{"formula": "gamma-MnO(OH)", "sg": "P21/c", "xc": "PBEsol", "largest atomic moment [μB]": 3.03, "magnetisation [T]": 0.00, "lead of parallel spins over the best other order [meV per magnetic atom]": -149}